DFT results

[LAK on r2SCAN geometries] a-InGaZnO (In:Ga:Zn = 4:2:3), O atom (bonded to 1 In, 1 Ga and 1 Zn; 3.68 Å from the defect) at an O vacancy holding one H (charge +1; as H on metal; the missing O was bonded to 2 In and 1 Ga; nearest metals Ga at 1.6 Å, In at 2.1 Å, In at 2.9 Å, In at 3.1 Å and Ga at 3.2 Å) (remark: such values missed their lab check; a learned potential made the glass): nuclear quadrupole coupling constant C_Q of ¹⁷O = 4.46 MHz
[r2SCAN] amorphous InGaZnO4 of low density (5.53 g/cm³), O atom (bonded to 4 In at 2.13 to 2.34 Å), defect-free, quenched sample 8 (remark: such values missed their lab check; a learned potential made the glass): nuclear quadrupole coupling constant C_Q of ¹⁷O = 3.27 MHz, EFG asymmetry parameter η = 0.52
[LAK on r2SCAN geometries] amorphous oxide of Ga and Zn in the atomic ratio 1:1, O atom (bonded to 2 Ga and 1 Zn; 3.84 Å from the defect) at an O vacancy holding two H (charge 0; as two H on metals; the missing O was bonded to 2 Ga and 1 Zn; nearest metals Ga at 1.8 Å, Zn at 1.9 Å, Ga at 2.2 Å, Zn at 3.2 Å and Ga at 3.2 Å) (remark: such values missed their lab check; a learned potential made the glass; the sign means little, as η is near 1): nuclear quadrupole coupling constant C_Q of ¹⁷O = -3.21 MHz
[HSE06 on r2SCAN geometries] amorphous In-Ga-Zn oxide (In:Ga:Zn = 2:1:2), O atom (bonded to 2 In and 2 Ga; 2.72 Å from the defect) at an O vacancy holding one H (charge -1; as H on metal; the missing O was bonded to 1 In, 1 Ga and 2 Zn; nearest metals Ga at 1.5 Å, In at 1.9 Å, Zn at 2.2 Å, In at 3.0 Å and In at 3.6 Å) (remark: such values missed their lab check; a learned potential made the glass; metals trap two of the electrons, and in HSE06 such forms are almost never as stable as charge +1): nuclear quadrupole coupling constant C_Q of ¹⁷O = -2.76 MHz